First-principles data

Crystal	Case	Theory	Remark	Result
freestanding (110)-oriented monoclinic HfO2 (P21/c) thin film with a thickness of 8 cation layers	after adsorption of 2 H2O per 38 Å² on each of the two surfaces	one-shot HSE06 on r²SCAN+rVV10 orbitals and geometries	not checked against measurements; sensitive to the arrangement of H; the k-mesh can miss a band edge	Eea relative to the bulk conduction-band edge (mean of both sides) 0.72 eV
free-standing (100) slab of polar orthorhombic (Pca21) Hf0.5Zr0.5O2 with 6 cation layers	polarization along c, alternating Hf and Zr planes, 2 O replaced by NH per 26 Å² cell on each surface	r²SCAN+rVV10	not checked against measurements; sensitive to the arrangement of H; the k-mesh can miss a band edge	Eea relative to the bulk conduction-band edge (positively polarised face) 1.33 eV; electron affinity E_vac − EC (bulk EC, surface with negative bound polarization charge) 1.50 eV